Simulation summary

An O atom (bonded to 2 In and 2 Zn; 2.80 Å from the defect) at an O vacancy with one H 2.1 Å away (charge -1; as H on metal; the missing O was bonded to 2 In and 2 Zn; the metals nearest to the vacant site are Zn at 1.7 Å, In at 2.0 Å, Zn at 2.3 Å, In at 2.6 Å and Zn at 2.6 Å) in amorphous In-Zn-O with In:Zn = 1:3 was studied in r²SCAN (remark: not checked against measurements; a learned potential made the glass; it may ionize in a larger cell; metals trap two of the electrons, and in HSE06 such forms are almost never as stable as charge +1; without the cell's charged background, about 0.2 eV higher per unit of positive charge; with the core hole its sign may differ), where its initial-state chemical shift of the O 1s binding energy from its mean in the defect-free film equals -0.45 eV and its initial-state oxygen 1s core-electron binding energy minus that of the same atom without the defect equals 0.16 eV.